Simulation summary

Calculations on the reaction Ru(tmm)(CO)3 → C7H5O3Ru* + H* (by C-H scission; Ru(tmm)(CO)3 = tricarbonyl(trimethylenemethane)ruthenium) at a full inhibitor layer of hexafluoroacetylacetone (enol) (bound by Hhfac → C5HO2F6* + ½ H2; 2.5 per nm²), less one molecule per cell, on bare (0001) face of ruthenium (1.57 nm² supercell) with r2SCAN+rVV10 (remark: the inhibitors move aside, over an unknown barrier) yield a Bader partial charge on the reacting C atom in the transition-state structure of -0.37 e and a Bader partial charge on the reacting H atom in the transition-state structure of -0.01 e.
With rev-vdW-DF2//r2SCAN+rVV10, we obtain for tetrakis(ethylmethylamido)hafnium adsorbed on (110)-oriented Mo with a (2×1) superstructure of O in threefold hollows (one O per two surface Mo atoms) (1.12 nm² supercell) (remark: not checked against measurements; crowded by its periodic images) a molecular ΔE_ads (negative for binding) of -2.33 eV.
With transition-state theory on ωB97M-V//r2SCAN+rVV10, we obtain for ZrCl4 adsorbed on a full inhibitor layer of butanethiol (bound by BuSH + OH* → C4H9S* + H2O; 3.3 per nm²), less one molecule per cell, on non-crystalline HfO2 with 6.7 surface OH groups per square nanometer (at a gas pressure of 10 Pa, in a 1.19 nm² simulation cell) (remark: not checked against measurements; one patch of a glass that a learned potential made; with estimated vibrations) a log10 of the equilibrium fractional coverage of the molecular (non-dissociated) precursor state at 250 °C, ignoring its reactions of 0.0.
Calculations on the reaction O-[C3H9Si]* + HfCl4 → O-HfCl3* + [C3H9Si]Cl at a full inhibitor layer of (dimethylamino)trimethylsilane (bound by SiMe3(NMe2) + H* → SiC3H9* + C2H7N; 3.3 per nm²) on Si0.5Ge0.5(100) with OH on each dimer's Si and H on its Ge, on alternate sides of the row (1.22 nm² supercell) with HSE06-D3(BJ)//r2SCAN+rVV10 (remark: not checked against measurements; one random arrangement of the alloy) yield a reaction energy with the products still adsorbed, referenced to the separated reactants of 1.67 eV and an energy of the separated products relative to the separated reactants of 0.00 eV.
Calculations on the reaction MoCl5 → MoCl4* + Cl* at a full inhibitor layer of (dimethylamino)trimethylsilane (bound by SiMe3(NMe2) + H* → SiC3H9* + C2H7N; 3.9 per nm²), less one molecule per cell, on non-crystalline Ta2O5 with 4.7 surface OH groups per square nanometer (at a gas pressure of 10 Pa, in a 1.27 nm² simulation cell) with transition-state theory on HSE06-D3(BJ)//r2SCAN+rVV10 (remark: not checked against measurements; a higher saddle may lie on the way; a product has no bond to the surface, and might desorb; an unconfirmed saddle; one patch of a glass that a learned potential made; the slab has a lower form; with estimated vibrations) yield a log10 of the reverse rate constant in s⁻¹ at 400 °C of 3.2.
With optB88-vdW//r2SCAN+rVV10, we obtain for the reaction RuCpEt(CO)2 → Ru(C5H5)Et(CO)* + CO (RuCpEt(CO)2 = dicarbonyl(cyclopentadienyl)(ethyl)ruthenium) on wurtzite CoO(0001) with 5.7 bridging OH per nm² (a model of cobalt's native oxide) (1.40 nm² cell) (remark: r2SCAN+rVV10 missed its lab check on barriers; a higher saddle may lie on the way; this method nearly closes the oxide's gap) an E_TS − E_IS, with the adsorbed state as initial state (IS) of 1.47 eV and an energy of the transition state with respect to the separated reactants of 0.67 eV.
Calculations on MoO2Cl2 adsorbed on a full inhibitor layer of butylamine (bound by BuNH2 → C4H10N* + ½ H2; 5.6 per nm²), less one molecule per cell, on clean (100) surface of TiN (1.78 nm² supercell) with optB88-vdW//r2SCAN+rVV10 (remark: not checked against measurements) yield a molecular ΔE_ads (negative for binding) of -4.48 eV.
With optB88-vdW//r2SCAN+rVV10, we obtain for bis(ethylcyclopentadienyl)ruthenium adsorbed on a full inhibitor layer of phenol (bound by phenol → C6H5O* + H*; 1.7 per nm²), less one molecule per cell, on non-crystalline Si3N4 with 4.3 surface NH2 and 4.3 surface NH per square nanometer (1.16 nm² supercell) (remark: not checked against measurements; one patch of a glass that a learned potential made; the slab has a lower form) a molecular ΔE_ads (negative for binding) of -1.50 eV.
With r2SCAN+rVV10, we obtain for the reaction pyridine → C5H4N* + H* (by C-H scission, with the H going to the surface's N) on bare cubic TaN(100), distorted (1.54 nm² cell) (remark: a structure isn't fully relaxed; the ideal slab's distortion is peculiar to this cell) a H–N separation at the saddle point for the bond that forms of 1.17 Å, a C–H separation at the saddle point for the bond that breaks of 1.57 Å and a lower bound on the saddle-point imaginary frequency of 1053 cm-1.
Calculations on the reaction [C4H10Si]H* + Hf(NMe2)4 → [C4H10Si]Hf(NMe2)3* + HNMe2 (Hf(NMe2)4 = tetrakis(dimethylamido)hafnium) at a full inhibitor layer of butylsilane (bound by SiH3(nBu) → SiC4H11* + ½ H2; 4.7 per nm²) on bare (110) face of tungsten (1.48 nm² supercell) with optB88-vdW//r2SCAN+rVV10 (remark: not checked against measurements; from a constrained structure, not a true saddle) yield an energy of the transition state with respect to the separated reactants of 4.27 eV and an E_TS − E_IS, with the adsorbed state as initial state (IS) of 5.12 eV.
With optB88-vdW//r2SCAN+rVV10, we obtain for the reaction C5H14NSi* → CH2* + C4H12NSi* at a full inhibitor layer of (dimethylamino)trimethylsilane (bound by SiMe3(NMe2) → SiC5H14N* + ½ H2; 1.9 per nm²) on bare (110) face of copper (1.08 nm² supercell) (remark: r2SCAN+rVV10 missed its lab check on layers' densities and losses; the saddle may be that of another motion) an activation energy barrier of 1.42 eV.
Calculations on tricarbonyl(cycloheptatriene)molybdenum adsorbed on bare (0001) face of cobalt (0.84 nm² supercell) with optB88-vdW//r2SCAN+rVV10 (remark: not checked against measurements) yield a molecular ΔE_ads (negative for binding) of -2.45 eV.
Calculations on the reaction HfCl4 → HfCl3* + Cl* at a full inhibitor layer of butanethiol (bound by BuSH + OH* → C4H9S* + H2O; 5.5 per nm²) on (0001)-oriented wurtzite ZnO with a hydroxyl-terminated surface carrying 5.6 bridged OH groups/nm² (1.44 nm² supercell) with r2SCAN+rVV10 (remark: not checked against measurements; a higher saddle may lie on the way; an unconfirmed saddle; other bonds change too; the polar slab has an unscreened field) yield an energy of the transition state with respect to the separated reactants of 1.89 eV and an E_TS − E_IS, with the adsorbed state as initial state (IS) of 2.22 eV.
With transition-state theory on HSE06-D3(BJ)//r2SCAN+rVV10, we obtain for the reaction Cl* + MoOCl4 → MoOCl5* (bound by one of its O in the place of that Cl) on alpha-cristobalite SiO2(101) with a surface Cl concentration of 4.9 atoms nm⁻² (at a gas pressure of 10 Pa, in a 1.63 nm² simulation cell) (remark: r2SCAN+rVV10 missed its lab check on sticking probabilities; with estimated vibrations) an Arrhenius activation energy referenced to the adsorbed state at 250 °C of 1.50 eV, a log10 of the forward rate constant from the adsorbed state (s⁻¹) at 250 °C of -3.0, a log10 of the reverse rate constant in s⁻¹ at 250 °C of 2.5 and a log10 of the site-normalized forward reaction rate in s⁻¹ at 250 °C, treating the reaction as irreversible of -11.0.
With transition-state theory on optB88-vdW//r2SCAN+rVV10, we obtain for H2O adsorbed on a full inhibitor layer of acetylacetone (enol) (bound by Hacac + OH* → C5H7O2* + H2O; 3.6 per nm²) on non-crystalline Al2O3 with 7.2 surface OH groups per square nanometer (at a gas pressure of 10 Pa, in a 1.11 nm² simulation cell) (remark: r2SCAN+rVV10 missed its lab check on layers' densities and losses; one patch of a glass that a learned potential made; the slab has a lower form) a log10 of the equilibrium fractional coverage of the molecular (non-dissociated) precursor state at 250 °C, ignoring its reactions of -4.0.
Calculations on the reaction O-H* + Hf(NMe2)4 → O-Hf(NMe2)3* + HNMe2 (Hf(NMe2)4 = tetrakis(dimethylamido)hafnium) on OH-terminated hexagonal La2O3(0001) at a coverage of 10.0 OH nm⁻² (at a gas pressure of 10 Pa, in a 1.20 nm² simulation cell) with transition-state theory on ωB97M-V//r2SCAN+rVV10 (remark: r2SCAN+rVV10 missed its lab check on sticking probabilities; a lower path may exist; other bonds change too; the slab has a lower form; the surface has many forms, and lower ones may exist) yield a log10 of the reverse rate constant in s⁻¹ at 250 °C of 7.0 and a lg of the reactive collision probability at the surface at 250 °C of 0.0.